First-principles data

alpha-GeTe, Ag atom occupying a Ge lattice site (Ag(Ge)), substituted fraction x = 1/16; PET-OMat-S (machine-learned potential); substitution energy: 0.08 eV
Hf4AuGeN2 (P-6m2), (11-20) surface, 4.8 Å film; GGA-PBEsol; specific surface energy: 1.98 J/m²
(101) VCr2Mn3 surface (P4/mmm), slab thickness = 8.0 Å; GGA-PBEsol; density of states within about 0.2 eV of the Fermi energy: 1.110 states/eV per atom
Y2TaPt9 (P4/mmm), neutral Ta antisite on the Pt site (Ta(Pt)) (site 4 of 4), 24-atom cell, μi = μi(pure element); HSE (remark: doubtful: it includes the strain energy of another functional's geometry); ΔEf: 1.66 eV
ordered Ga0.75Al0.25P0.5Sb0.5 (Pm); r²SCAN; cell length a: 6.709 angstrom; b: 4.082 angstrom; cell length c: 7.095 angstrom
Pd2PtAgO6 (Cmmm); MACE-MPA-0 (machine-learned potential); bulk modulus K: 154 GPa
(10-10) Ti2RuAl3 surface (P63/mmc), slab thickness = 13.2 Å; r²SCAN; density of states within about 0.2 eV of the Fermi energy: 0.971 states/eV per atom
LaCu2P2 (P4/nmm); PET-MAD-S 1.6 (machine-learned potential); ΔEf: -0.82 eV per atom
nevskite (BiSe), Si atom occupying a Bi lattice site (Si(Bi)) (site 2 of 3), 5.56% Si-doped; HSE (remark: doubtful: a missing or small moment may come from starting with too little spin, or none); total magnetic moment per cell: 0.000 μ_B; largest single-site spin moment (m_max): 0.000 μ_B
HfW2C2 (R-3m), neutral W antisite on the Hf site (W(Hf)), 35 atoms per supercell; HSE; density of states within about 0.4 eV of the Fermi energy: 0.358 states/eV per atom
(001) CuPSe surface (Pnma), slab thickness = 10.7 Å; rev-vdW-DF2; density of states within about 0.2 eV of the Fermi energy: 0.500 states/eV per atom
CsCu4Se3 (P4/mmm), neutral Cs vacancy, 32-atom cell; r²SCAN; mean outward NN displacement Δr around the defect: 0.010 angstrom; largest displacement of a host atom: 0.029 angstrom
(110) Pt4Ni4Ga surface (I4/mmm), slab thickness = 11.1 Å; r²SCAN; density of states within about 0.2 eV of the Fermi energy: 0.829 states/eV per atom; spin polarization around the Fermi energy: -53.42 %; largest single-site spin moment (m_max): 0.899 μ_B
Ti3Zn2Ga (Cmmm); r²SCAN; density of states within about 0.2 eV of the Fermi energy: 0.864 states/eV per atom
Y6TaNbO14 (C2/m), neutral Nb interstitial, 44-atom cell; HSE; calculated width of the largest electronic gap close to EF: 2.409 eV; calculated energy gap between occupied and unoccupied states: 1.928 eV; total magnetic moment per cell: 1 μ_B; largest single-site spin moment (m_max): 0.500 μ_B
Nb2MoZn (P4/mmm), (110) surface, 6.9 Å film; PET-OMat-S (machine-learned potential); specific surface energy: 2.06 J/m²
Ba3NiO4 (R-3c); mBEEF; largest single-site spin moment (m_max): 1.375 μ_B
MnNi5 (Fmmm), Cd substituting for Mn (site 1 of 2), 1 in 8; r²SCAN (remark: doubtful); cell length a: 5.040 angstrom; b: 5.041 angstrom; cell length c: 20.87 angstrom; average distance from the dopant site to its 12 nearest neighbors: 2.605 angstrom; atomic volume change ΔΩ/Ω0: 1.242 %
(11-20) MnFePdNi surface (P3m1), slab thickness = 7.7 Å; GGA-PBEsol (remark: doubtful); density of states within about 0.2 eV of the Fermi energy: 1.290 states/eV per atom; spin polarization around the Fermi energy: -10.49 %; largest single-site spin moment (m_max): 3.293 μ_B
CaIr2Sn2 (Cmme), Sr atom occupying a Ca lattice site (Sr(Ca)), substituted fraction x = 1/6; vdW-DF3-opt2 (remark: doubtful: it includes the strain energy of another functional's geometry); substitution energy: -0.13 eV
Ta4NbMo2C7 (Cm), Cr atom occupying a Mo lattice site (Cr(Mo)) (site 1 of 2), substituted fraction x = 1/6; MACE-MPA-0 (machine-learned potential); substitution energy: -0.02 eV
HfPd4In3 (I4/mmm); GGA-PBEsol; calculated energy band gap: 0.00 eV
Sc2Zr2O7 (C2/m); r²SCAN+rVV10 (remark: doubtful: it includes the strain energy of another functional's geometry); ΔEf: -3.70 eV per atom
SrRhSn (P4/nmm), neutral B interstitial, 24-atom cell, from the pure elements; HSE (remark: doubtful: it includes the strain energy of another functional's geometry); ΔEf: 1.05 eV